crystal & symmetry & method & remark & bulk modulus B [GPa] \\
\hline
HgZn2Te3 & Imm2 & LDA & - & 52 \\
Ag5Al4Co4Cu & P-1 & MACE-MPA-0 (machine-learned potential) & - & 110 \\
Fe3Ni2Pd2Pt2 & Cm & SevenNet-0 (machine-learned potential) & doubtful: it relaxed to a cell whose proportions differ from the given one's by over 8% & 174 \\
lanthanum polonide & Fm-3m & HSE06 & - & 53 \\